DFT results

1. Sc<sub>7</sub>Ge<sub>3</sub>S<sub>4</sub> (I4/mmm, tetragonal): r²SCAN shear modulus μ 57 GPa, Young's modulus 142 GPa
2. WNi<sub>13</sub>Pd<sub>2</sub>Al<sub>4</sub> intermetallic (P4/m, tetragonal): r²SCAN bulk modulus K 211 GPa
3. Pt3Ag (R-3m): r²SCAN (remark: the magnetic order is undecided) highest magnetic moment on any atom 0.18 μ_B, saturation magnetic polarisation J<sub>s</sub> 0.06 T, unsigned degree of spin polarisation at E<sub>F</sub> 16 %, energy of the lowest non-ferromagnetic order relative to the ferromagnetic state 0.0 meV per magnetic atom
4. AcNbO<sub>4</sub> (actinium niobium oxide) (I-4, tetragonal): r2SCAN+rVV10 formation energy per atom -3.5 eV/atom
5. 3R-CuYO<sub>2</sub>: optB86b-vdW formation energy per atom -2.5 eV/atom
6. GaMn<sub>4</sub>Cu<sub>7</sub>SrGe<sub>3</sub>Se<sub>16</sub> (P1, triclinic): HSE06 V/N 24 Å³ per atom
7. In<sub>5</sub>Al<sub>7</sub>O<sub>18</sub> (indium aluminum oxide) (Cm, monoclinic): HSE06 formation energy per atom -2.5 eV/atom
8. CoAu<sub>7</sub>Bi<sub>6</sub>Sb<sub>10</sub> (cobalt gold bismuth antimonide) (R-3, rhombohedral): r²SCAN V/N 26 Å³ per atom
9. Ni<sub>6</sub>Nb<sub>2</sub>Mo<sub>2</sub>O<sub>17</sub> (nickel niobium molybdenum oxide) (R32, rhombohedral): r2SCAN+U+rVV10 (remark: the magnetic order is undecided) magnetization M 0.1 Bohr magnetons per atom
10. CuZn<sub>2</sub>AlTe<sub>4</sub> (copper zinc aluminum telluride) (I-42m, tetragonal): r2SCAN+rVV10 bulk modulus K 55 GPa
11. LaY3Hf2Ta2N10 (Pm): TASK computed difference between the minimum direct gap and the fundamental gap with the TASK functional 0.22 eV
12. ThPd<sub>6</sub>LaSe<sub>4</sub>S<sub>4</sub> (P23, cubic): r²SCAN crystallographic density D<sub>x</sub> 7.29 g cm⁻³, energy relative to competing phases 39 meV per atom, cohesive energy of the solid 4.56 eV/atom, electronic DOS g(E<sub>F</sub>) 0.23 per eV per atom
13. Al<sub>17</sub>O<sub>21</sub>N<sub>3</sub> (Cm, monoclinic), H<sub>i</sub>: the study of a defect in HSE06 (with r2SCAN+rVV10's lattice and size correction) HSE06 formation energy of H_i⁺ at the VBM (H<sub>2</sub> gas reference) -1.71 eV
14. Sc<sub>12</sub>V<sub>8</sub>C<sub>19</sub> (scandium vanadium carbide) (R-3m, rhombohedral): LDA crystallographic density D<sub>x</sub> 4.63 g cm⁻³, energy relative to competing phases 21 meV per atom, electronic DOS g(E<sub>F</sub>) 0.31 per eV per atom
15. Fe4Ni5Al10 (P4/m), (100) surface: r²SCAN work function Φ 4.3 eV
16. α-SnSe (Pnma): optB86b-vdW magnetization M 0.0 Bohr magnetons per atom
17. Li<sub>5</sub>Zn<sub>2</sub>N<sub>3</sub> (lithium zinc nitride) (R-3m, rhombohedral): r²SCAN formation energy per atom -0.4 eV/atom
18. ordered In<sub>0.5</sub>Ga<sub>1.5</sub>GeS (Pc, monoclinic), (0 1 0) slab: r²SCAN E<sub>surf</sub> 0.5 J/m^2
19. Ag<sub>2</sub>CaSiS<sub>4</sub> (I222, orthorhombic), H<sub>i</sub>: r2SCAN+rVV10, against HSE06's band edges donor ionization energy ΔE<sub>D</sub> from the conduction band edge 1.40 eV, acceptor ionization energy 0.03 eV, min(E<sub>T</sub> − E<sub>V</sub>, E<sub>C</sub> − E<sub>T</sub>) for the deepest defect level 0.03 eV, ΔE<sub>form</sub>(H_i, q = +1) at the VBM 1.53 eV
20. LiIrIn<sub>2</sub> intermetallic (Fm-3m, cubic): PBEsol magnetization M 0.0 Bohr magnetons per atom
21. Ga<sub>2</sub>SiO<sub>5</sub> (C2/c, monoclinic): r²SCAN formation energy per atom -2.3 eV/atom
22. TiSn6O8 (I-4): r²SCAN optical dielectric constant calculated with r2SCAN 5.40
23. yttrium oxytelluride (Pnma, orthorhombic): r²SCAN formation energy per atom -3.1 eV/atom
24. AlZrTe (aluminum zirconium telluride) (P4/nmm, tetragonal): r2SCAN+rVV10 crystallographic density D<sub>x</sub> 6.12 g cm⁻³, energy relative to competing phases 135 meV per atom, cohesive energy of the solid 4.78 eV/atom, electronic DOS g(E<sub>F</sub>) 0.44 per eV per atom
25. InGe6Se8 (R-3), (0001) surface: r2SCAN+rVV10 work function Φ 5.5 eV
26. KIn<sub>3</sub>Te<sub>5</sub> (potassium indium telluride) (P2<sub>1</sub>3, cubic): r2SCAN+rVV10 formation energy per atom -0.6 eV/atom
27. Ta<sub>20</sub>N<sub>19</sub> (tantalum nitride) (R-3m, rhombohedral), compare: mixture: LDA volume V calculated within the local density approximation (LDA) 10.61 Å³ per atom, LDA formation energy -1.496 eV/atom
28. Zr5In7Ga5Sn3 (Cccm): r²SCAN bulk modulus K 93 GPa
29. WAs<sub>2</sub>O<sub>7</sub> (P1, triclinic): r2SCAN+U (remark: the crystal is unstable) energy cost of O<sub>2</sub> loss 2.05 eV per molecule
30. YAl<sub>3</sub>C<sub>3</sub> (yttrium aluminum carbide) (R3m, rhombohedral): r2SCANh V/N 12 Å³ per atom
31. Ta2Ga2C (P63/mmc), (10-12) surface: r2SCAN+rVV10 E<sub>surf</sub> 2.2 J/m^2
32. Bi<sub>2</sub>MgO<sub>4</sub> (bismuth magnesium oxide) (P4<sub>2</sub>/mbc, tetragonal): r2SCAN+rVV10 average surface energy γ<sub>avg</sub> of the Wulff particle 0.69 J/m^2, area fraction of the dominant facet family in the Wulff shape 59 %, equilibrium morphology flatness 1, elongation ratio of the Wulff shape 1.48, Wadell sphericity of the Wulff polyhedron 0.89, formation energy ΔE<sub>f</sub> for a 5 nm crystallite -1.711 eV/atom